Simulation summary

Compound & Space group & Case & Theory & Remark & ⁹¹Zr dipolar hyperfine term T (A∥ = a$_{iso}$ + 2T) [MHz] \\
\hline
monoclinic zirconium(IV) oxide & - & nearest-neighbor Cl$_{O}$–N$_{O}$ pair, charge +3, spin 1/2, on the O site with 3 Zr at a mean 2.09 Å and the O site with 3 Zr at a mean 2.09 Å, about C1 symmetry, nucleus: Zr with 7 O at 2.03 to 2.28 Å, 3.1 Å from the atom with the most spin & DD-PBE0 on HSE06 geometries & the isotropic part lacks core polarization & -3.08 \\
ordered Hf$_{0.5}$Zr$_{0.5}$O$_2$ & Pc & Au$_{Hf}$, polar orthorhombic phase, Hf and Zr in alternate (001) planes, charge 0, spin 1/2, about C1 symmetry, nucleus: Zr with 7 O at 2.02 to 2.26 Å, 2.13 Å from the atom with the most spin & HSE06 hybrid DFT & hardly checked against measurements for such a metal; the isotropic part lacks core polarization & 0.22 \\